Computed values

crystal	symmetry	system	method	remark	electron band mass [m_0]
Na3Cl2Br	P-6m2	-	DFT-r2SCAN	-	0.40
Na1 P1 Pd1 Se4	I4/mcm	(100) in-plane biaxial strain of -0.5%	DFT-PBEsol	-	0.39
Ga1 N2 Sc1	P3m1	with the lattice vectors of ScAlN2	DFT-r2SCAN	-	0.23
Cd1 O2 Sn1	P4mm	-	r2SCAN+rVV10	-	0.33
Hf2 O8 Ti1 Zr1	C222	(001) in-plane biaxial strain of +3.6%	DFT-PBE	doubtful	1.05
Al2 Cd3 O8 Si1	Cm	-	DFT-PBE	-	0.25
Ca1 Pb3 S2 Se2	P4/mmm	-	LAK	-	0.20
Mg7 S4 Se3	R3m	-	optB88-vdW	-	0.23